Simulation summary

In experiments on CdF2 (C1 (fluorite), Fm-3m), the refractive index is 1.56 (at 589 nm). In experiments on CdF2 (fluorite, Fm-3m), the electronic permittivity is 2.4 (80 K). tetragonal cadmium fluoride (CdF2) (P4_2/mnm, tetragonal) was studied in AM05, where its average high-frequency dielectric constant equals 2.561, its long-wavelength index of refraction (isotropic average) equals 1.600 and its double refraction (n_e − n_o) equals 0.042.

Measurements on GeS2 (amorphous) find a refractive index of 2.1635 (at 532 nm). tetragonal germanium disulfide (GeS2) (P4_2/nmc, tetragonal) was studied in PBE+D3(BJ) (remark: doubtful), where its average high-frequency dielectric constant equals 6.411 and its long-wavelength index of refraction (isotropic average) equals 2.532.

tetragonal Al4PSbAs2 (I-4, tetragonal) (under biaxial strain of +1.6% in the (001) plane) was studied in DFT-PBEsol (remark: doubtful), where its average high-frequency dielectric constant equals 10.18 and its long-wavelength index of refraction (isotropic average) equals 3.191.

monoclinic Mg2CdZnO4 (Pm, monoclinic) (under biaxial strain of +1.6% in the (001) plane) was studied in DFT-PBEsol (remark: doubtful), where its average high-frequency dielectric constant equals 4.225 and its long-wavelength index of refraction (isotropic average) equals 2.055.